Computed values

formula & space group & system & theory & remark & result \\
\hline
CdZn$_5$S$_2$Se$_4$ & P1, #1 & substitutional As on the Se site (site 2 of 4), 1 of 8 replaced & r2SCAN & doubtful: the moment doesn't fit the electron count, so bands are partly filled on this k-mesh & calculated largest energy gap near the Fermi level 1.484 eV; calculated E$_{gap}$ (HOMO-LUMO) 0.000 eV \\
Ca$_5$Zn$_4$Ge & P4/mmm, #123 & (1 1 0) surface plane, 5.1 Å thick layer & r2SCAN+SOC & doubtful: it includes the strain energy of another functional's geometry & γ$_{surf}$ 0.67 J/m^2 \\
YNi$_4$Cu$_8$ & C2/m, #12 & neutral Ni on the Cu site (14-fold site), 26 atoms per supercell & r2SCAN & - & D(E) averaged from about 0.4 eV below to about 0.4 eV above E$_F$ 0.637 states/eV per atom \\
Ba2TlNbO6 & I4/m & Hg substituting for Tl, 1 in 4 & rev-vdW-DF2 & - & calculated E$_{gap}$ (HOMO-LUMO) 0.000 eV \\
BaMgLaRuO$_6$ & I$\bar{4}$, #82 & substitutional Cs on the Ba site, 1 of 4 replaced & r2SCAN & not the ground state & total spin moment m$_s$ of the cell 11 μB; highest spin moment of any atom 1.587 μB \\
MnAl$_5$ & P2$_1$/m, #11 & neutral Al interstitial, 36 atoms per supercell & r2SCAN+rVV10 & - & D(E) averaged from about 0.4 eV below to about 0.4 eV above E$_F$ 0.425 states/eV per atom \\
ZrSbSe & Immm & - & HSE06 & - & D(E) averaged from about 0.2 eV below to about 0.2 eV above E$_F$ 0.150 states/eV per atom \\
ScTaFe$_4$ & F$\bar{4}$3m, #216 & substitutional Nb on the Ta site, 1 of 4 replaced & r2SCAN & - & unit-cell parameter a 6.945 angstrom; average bond length at the dopant site (16 nearest neighbors) 2.918 angstrom; ΔV$_{atom}$/V$_{atom}$ 0.204 % \\
Mg2LaZn2Sn2 & R-3m & (11-20) surface, 4.7 Å film & r2SCAN+SOC & - & work function φ 3.71 eV \\
A15 V3Pd & Pm-3n & Ag substituting for Pd, 1 in 8 & r2SCAN & - & D(E) averaged from about 0.4 eV below to about 0.4 eV above E$_F$ 1.270 states/eV per atom \\
LaScAu$_4$In$_2$ & R$\bar{3}$m, #166 & substitutional Cd on the Au site (14-fold site), 1 of 16 replaced & mBEEF & - & D(E) averaged from about 0.4 eV below to about 0.4 eV above E$_F$ 0.423 states/eV per atom \\
Zr$_3$SeTe$_5$ & P3m1, #156 & neutral H interstitial, 36 atoms per supercell & r2SCAN+D3(BJ) & - & D(E) averaged from about 0.4 eV below to about 0.4 eV above E$_F$ 0.241 states/eV per atom \\
ordered AgIn$_{0.5}$Ga$_{0.5}$Te$_2$ & I$\bar{4}$2m, #121 & - & HSE06 & - & formation energy from the elements -0.39 eV per atom \\
ordered Cd$_{0.75}$Zn$_{0.25}$O & Cmmm, #65 & neutral Zn on the Cd site (site 1 of 2), 32-atom simulation cell, with respect to the elemental phases & LDA & doubtful: it includes the strain energy of another functional's geometry & E$_f$ -0.30 eV \\
LuBiO$_3$ & Pnma, #62 & (1 0 0) surface plane, 12.2 Å thick layer & HISS+SOC & doubtful: it includes the strain energy of another functional's geometry & γ$_{surf}$ 0.91 J/m^2 \\
Y$_4$TaN$_5$ & I4, #79 & - & PBEsol & - & D(E) averaged from about 0.4 eV below to about 0.4 eV above E$_F$ 0.221 states/eV per atom \\
NbVI$_6$ & P$\bar{3}$1m, #162 & neutral Ar interstitial, 24 atoms per supercell & r2SCAN+D3(BJ) & - & maximum host-atom displacement 0.278 angstrom \\
NbPtSi & Pnma, #62 & - & HSE06 & - & D(E) averaged from about 0.4 eV below to about 0.4 eV above E$_F$ 0.411 states/eV per atom \\
Cu2ZrTe3 & C2/m & - & PBEsol & - & formation energy from the elements -0.50 eV per atom \\
Sc$_2$Zr$_3$Zn$_2$ & R3m, #160 & (11$\bar{2}$0) surface plane, 11.9 Å thick layer & r2SCAN+SOC & - & D(E) averaged from about 0.2 eV below to about 0.2 eV above E$_F$ 0.938 states/eV per atom \\
Nb$_5$SiAs$_2$ & I4/mcm, #140 & (1 0 0) surface plane, 10.0 Å thick layer & HSE06 & - & work function φ 4.14 eV \\
Lu$_2$ZrTiO$_7$ & Imma, #74 & - & OFR2 & doubtful: it includes the strain energy of another functional's geometry & Lu$_2$Ti$_2$O$_7$–Lu$_2$Zr$_2$O$_7$ mixing energy (Fd$\bar{3}$m endmembers as reference) 1.969 meV atom⁻¹ \\
PtBi2Se & R-3m & - & vdW-DF3-opt2 & - & D(E) averaged from about 0.4 eV below to about 0.4 eV above E$_F$ 0.484 states/eV per atom \\
Ca$_3$NbN$_3$ & Cmcm, #63 & neutral Ca vacancy (4-fold site), 28-atom simulation cell, with respect to the elemental phases & PBEsol & - & E$_f$ 4.17 eV \\